{"formula": "Hg3Be2S5", "sg": "#160", "case": "uniaxially strained by -3% along [0001]", "xc": "DFT (PBEsol)", "hole mass (harmonic mean over directions) [m_e]": 0.183, "energy relative to the unstrained cell [meV/atom]": 6.603, "uniaxial stress, positive in tension [GPa]": -3.287}
{"formula": "Na2InBiI6", "sg": "#146", "xc": "DFT-LDA", "hole mass (harmonic mean over directions) [m_e]": 0.504}
{"formula": "InAl4NSb4", "sg": "#82", "case": "external pressure of 1 GPa", "xc": "r2SCAN meta-GGA", "hole mass (harmonic mean over directions) [m_e]": 0.607, "shear modulus (Hill average) [GPa]": 37.52, "Young's modulus (Hill average) [GPa]": 96.03, "elastic constant C11 [GPa]": 113.9, "elastic constant C12 [GPa]": 46.30}
{"formula": "Nb3VS10", "sg": "#6", "xc": "DFT (PBEsol)", "hole mass (harmonic mean over directions) [m_e]": 1.406}
{"formula": "Li2Ge2S3", "sg": "#12", "xc": "DFT (PBEsol)", "hole mass (harmonic mean over directions) [m_e]": 1.024, "median energy of the optical transitions [eV]": 3.288}
{"formula": "BeZn4S3Se2", "sg": "I-4m2", "xc": "DFT (PBEsol)", "hole mass (harmonic mean over directions) [m_e]": 0.359, "shear modulus (Hill average) [GPa]": 36.31, "Young's modulus (Hill average) [GPa]": 93.51, "elastic constant C11 [GPa]": 129.4, "elastic constant C12 [GPa]": 30.27}
{"formula": "InS", "sg": "#194", "xc": "r2SCAN+D3(BJ)", "hole mass (harmonic mean over directions) [m_e]": 0.352}
{"formula": "CdBi2S4", "sg": "#166", "case": "uniaxially strained by +1.5% along [1-100]", "xc": "PBEsol+D3(BJ)", "hole mass (harmonic mean over directions) [m_e]": 0.340, "energy relative to the unstrained cell [meV/atom]": 1.253, "uniaxial stress, positive in tension [GPa]": 1.185}
{"formula": "RbTlIn2Cl4", "sg": "#10", "xc": "r2SCAN meta-GGA", "remark": "doubtful", "hole mass (harmonic mean over directions) [m_e]": 0.451}
{"formula": "RbBrCl2", "sg": "#166", "case": "+1% (0001) biaxial strain", "xc": "rMGGAC", "remark": "doubtful", "hole mass (harmonic mean over directions) [m_e]": 2.682}
{"formula": "CuNCO", "sg": "#11", "case": "+1.5% (001) biaxial strain", "xc": "r2SCAN+D3(BJ)", "remark": "doubtful", "hole mass (harmonic mean over directions) [m_e]": 1.622}
{"formula": "C7H5NS5", "sg": "P-1", "case": "-1.5% uniaxial strain along [100], other dimensions held", "xc": "rVV10", "hole mass (harmonic mean over directions) [m_e]": 1.272}
{"formula": "C6FI2N3O6", "sg": "#5", "case": "external pressure of 1 GPa", "xc": "r2SCAN+D3(BJ)", "remark": "doubtful", "hole mass (harmonic mean over directions) [m_e]": 4.573}
{"formula": "ZrTi3Ni4In2Sb2", "sg": "C2", "xc": "r2SCAN meta-GGA", "hole mass (harmonic mean over directions) [m_e]": 0.854}
{"formula": "BaSr2Bi2O6", "sg": "#139", "xc": "WC", "hole mass (harmonic mean over directions) [m_e]": 0.247}
{"formula": "CdGa2SnAs4", "sg": "#121", "xc": "TASK", "hole mass (harmonic mean over directions) [m_e]": 0.108}